| Compound | Space group | Case | Functional | Remark | E_form [eV] |
|---|---|---|---|---|---|
| Ga7P3As4 | Imm2 | Va_As^0 defect (site 2 of 4), 28-atom cell, from the pure elements | DFT-HSE06 | doubtful: it includes the strain energy of another functional's geometry | 3.45 |